ordered Sn0.25Si0.75O2 in C2, Si_i^0, 24-atom simulation cell, with respect to the elemental phases by SCAN (remark: doubtful: it includes the strain energy of another functional's geometry) → defect formation energy 0.99 eV
zinc-blende GaSb in F-43m, neutral Ga vacancy, 32-atom cell, Sb-rich by MACE-MPA-0 (machine-learned potential) → defect formation energy 1.05 eV
IrCuAl4 intermetallic in R-3m, H_i^0, 24-atom simulation cell, with respect to the elemental phases by r²SCAN+SOC (remark: doubtful: it includes the strain energy of another functional's geometry) → defect formation energy 0.40 eV
Hf2ZrTiO8 in I-42m, neutral O interstitial, 24-atom cell, from the pure elements by SCAN (remark: doubtful: it includes the strain energy of another functional's geometry) → defect formation energy 1.74 eV
Hf2S2TeSe in P3m1, neutral S vacancy (site 2 of 4), 36-atom cell, from the pure elements by SevenNet-l3i5 (machine-learned potential) (remark: doubtful: it includes the strain energy of another functional's geometry) → defect formation energy 3.57 eV
MgO in Fm-3m, neutral O vacancy, 32-atom cell, O-rich by rev-vdW-DF2 → defect formation energy 7.25 eV
platinum thallium silicide Pt5TlSi in P4/mmm, Pt_i^0, +2.25% biaxial epitaxial strain on (001) (ordered-phase indexing), 28-atom simulation cell, elemental phases as reference by PBEsol → defect formation energy 1.22 eV
lanthanum telluride La8Te in P-62m, V_La^0 (12-fold site), 27-atom cell, Te-rich growth conditions by PBE (remark: doubtful: it includes the strain energy of another functional's geometry) → defect formation energy 0.69 eV
BiInBr6, neutral Bi vacancy in a sheet, under +2.4% of biaxial strain in its plane, 32-atom cell, from the pure elements by MACE-MPA-0 (machine-learned potential) → defect formation energy 4.26 eV
NbWS3Se in P3m1, V_S^0 (site 3 of 3), 24-atom simulation cell, with respect to the elemental phases by PBE+D3(BJ) → defect formation energy 3.80 eV
rhombohedral barium titanate in R3m, V_Ba^0, 35-atom simulation cell, with respect to the elemental phases by PBEsol → defect formation energy 8.99 eV
magnesium zinc gallium oxide MgZnGa4O8 in F-43m, V_O^0 (next to 3 Ga and 1 Zn), 28-atom simulation cell, with respect to the elemental phases by MACE-MPA-0 (machine-learned potential) → defect formation energy 5.31 eV
niobium tungsten molybdenum silicide NbWMoSi6 in Fmm2, V_Si^0 (next to 1 Mo, 1 Nb, 5 Si and 3 W), 27-atom simulation cell, with respect to the elemental phases by PBEsol → defect formation energy 3.29 eV
titanium iridium palladium silicide Ti2IrPdSi4 in Pm, Si_i^0, 32-atom simulation cell, with respect to the elemental phases by PET-OMat-S (machine-learned potential) → defect formation energy 1.46 eV
PbCdPF in P4/nmm, V_Pb^0, 32-atom simulation cell, with respect to the elemental phases by rVV10 → defect formation energy 1.70 eV
niobium tungsten molybdenum selenide NbW2MoSe8 in Pmm2, V_Se^0 (site 1 of 4), 24-atom simulation cell, with respect to the elemental phases by PBE (remark: doubtful: it includes the strain energy of another functional's geometry) → defect formation energy 2.90 eV
ZnAl2S4 in Fd-3m, neutral Al vacancy, 28-atom cell, from the pure elements by MACE-MPA-0 (machine-learned potential) → defect formation energy 6.06 eV
CaAg in Cmcm, neutral Ca vacancy, 24-atom cell, Ca-rich by r²SCAN+D3(BJ) (remark: doubtful: it includes the strain energy of another functional's geometry) → defect formation energy 2.24 eV
Ge3SiO8 in Immm, neutral O vacancy (site 1 of 3), 36-atom cell, from the pure elements by PBE → defect formation energy 4.28 eV
ordered Sn0.5Si0.5C in P3m1, Sn_Si^0 (site 3 of 3), 36-atom simulation cell, with respect to the elemental phases by MS2 (remark: doubtful: it includes the strain energy of another functional's geometry) → defect formation energy 1.34 eV
WMoP2As2 in Cm, As_W^0, 36-atom simulation cell, with respect to the elemental phases by PBEsol → defect formation energy 3.04 eV
HfZr2TiN4 in Pmm2, neutral N vacancy (site 3 of 4), 32-atom cell, from the pure elements by r2SCAN → defect formation energy 3.61 eV
rhenium ruthenium boride ReRuB4 in P-6m2, V_B^0 (site 1 of 2), 24-atom simulation cell, with respect to the elemental phases by r²SCAN+rVV10 (remark: doubtful: it includes the strain energy of another functional's geometry) → defect formation energy 2.43 eV
Cu6Hg3As4S12 in R3, As_S^0 (site 4 of 4), 25-atom simulation cell, with respect to the elemental phases by LDA (remark: doubtful: it includes the strain energy of another functional's geometry) → defect formation energy 1.04 eV
Mg2TiGeO6 in R3, Cu_i^0, 40-atom simulation cell, with respect to the elemental phases by LDA (remark: doubtful: it includes the strain energy of another functional's geometry) → defect formation energy 3.85 eV
Ge2BiSbTe5 in R3m, V_Ge^0 (site 2 of 2), 36-atom simulation cell, with respect to the elemental phases by SevenNet-l3i5 (machine-learned potential) (remark: doubtful: it includes the strain energy of another functional's geometry) → defect formation energy 0.37 eV
silver tantalum antimonide AgTa2Sb3 in P-4m2, V_Sb^0 (5-fold site), 24-atom simulation cell, with respect to the elemental phases by PBE (remark: doubtful: it includes the strain energy of another functional's geometry) → defect formation energy 3.25 eV
MgZn2Te3 in Cm, neutral Mg vacancy (site 1 of 2), 36-atom cell, from the pure elements by PBEsol → defect formation energy 3.20 eV
TiNbCo4 in F-43m, neutral Ti-on-Nb antisite, 24-atom cell, from the pure elements by MACE-MPA-0 (machine-learned potential) → defect formation energy -0.43 eV
NbS2 (niobium disulfide), V_S^0 in a sheet, 36-atom cell, S-rich growth conditions by SevenNet-0 (machine-learned potential) → defect formation energy 2.10 eV
HfRh3 intermetallic in Pm-3m, Hf_Rh^0, 32-atom cell, Hf-rich growth conditions by r2SCAN → defect formation energy -1.05 eV
GeSi3C3Sn in P3m1, H_i^0, 32-atom simulation cell, with respect to the elemental phases by MACE-MPA-0 (machine-learned potential) → defect formation energy 1.02 eV